Calculated properties

Task: estimate the HSE06 on r2SCAN geometries result for an In atom (bonded to 6 O; to 5 O without the defect; 2.85 Å from the defect) at interstitial H (charge +1; as a hydroxyl; nearest metals In at 2.8 Å, In at 2.8 Å, Ga at 2.8 Å, In at 2.9 Å and Ga at 2.9 Å) in amorphous InGaZnO4 with a low mass density of 4.75 g cm⁻³ (remark: such values missed their lab check, which had only other elements; a learned potential made the glass).
Answer: quadrupole coupling constant C_Q of ¹¹⁵In 271 MHz